First-principles data

Q: What does Stillinger-Weber (force field) give for Cd4Zn4STe7 (space group Cm) (+2% biaxial strain in the (100) plane)?
A: The atomic volume is 30.4 Å³ per atom.

Task: estimate the MACE-MPA-0 (machine-learned potential) result for Mg3CdZn2O6 (space group Cm) (-1.5% [010] uniaxial strain).
Answer: atomic volume 12.9 Å³ per atom

Task: estimate the LDA result for TiWO5 (space group I4mm) (under 6 GPa pressure).
Answer: atomic volume 16.4 Å³ per atom

Task: estimate the Stillinger-Weber (force field) result for Zn5S4Te (space group I-4m2) (+0.5% biaxial strain in the (001) plane).
Answer: atomic volume 21.7 Å³ per atom